Simulation summary

crystal & space group & system & method & work function Φ [eV] & observed \\
\hline
omega-phase Zr & - & (0001) surface, 5.2 Å film & DFT-r2SCAN & 3.75 & Zr (P63/mmc): work function 4.2 eV \\
orthorhombic Nb2CN & Pmmn & (001) surface, 6.3 Å film & DFT-PBE & 3.08 & - \\
monoclinic Cu4AgCo2 & C2/m & (100) surface, 5.3 Å film & DFT-PBE & 4.65 & - \\
trigonal SnNiAuIn & P3m1 & (11-20) surface, 8.3 Å film & DFT-PBEsol & 4.46 & - \\